Computed values

compound, system, functional, remark, "surface excess stress per side of the slab, parallel to the 7.14 Å cell axis (negative if compressive) [N/m]", excess stress per surface transverse to the 7.14 Å cell edge (positive values tensile) [N/m], per-face excess shear stress magnitude along the 7.14 Å cell vector [N/m]
"slab model of the orthorhombic Pca21 Hf0.5Zr0.5O2 (111) surface (free-standing, 5 cation layers)", "[001] polar axis, Hf and Zr on alternating atomic planes, coverage per 45 Å² of 2 OH⁻ (positive face) and 2 H⁺ (negative face)", r2SCAN+rVV10, not checked against measurements; includes the effect of the field from its faces' net charge; it may have no barrier to the lower form; only metastable, 3.58, 3.19, 1.27